First-principles data

1. NiSbO₄ (I4₁md, no. 109): r²SCAN+U net magnetization 0.17 μ_B/atom
2. WO₂Br₂ (Cc, no. 9): optB86b-vdW crystallographic density Dx 5.55 g/cm^3
3. LiTlO₂ (P3m1, no. 156): r2SCAN average volume per atom 14.2 Å³ per atom
4. PtAu₃Sn₆ (P3m1, no. 156): r2SCAN net magnetization 0.00 μ_B/atom
5. Na₂NiO₂ (Cmc2₁, no. 36): HSE06 calculated minimum direct energy gap 4.06 eV
6. Cs₂RbK(O₂)₂ (C2, no. 5), gap: HSE06, wavelength: 589, thickness: 500: r²SCAN with independent particles and HSE06's gap high-frequency dielectric constant ε∞ in the independent-particle approximation 2.80
7. Mg₄HgS₅ (C2/m, no. 12): r²SCAN+rVV10 ΔHf -1.37 eV atom⁻¹
8. Co₁₉O₂₀ (P1, no. 1): r²SCAN+U net magnetization 0.23 μ_B/atom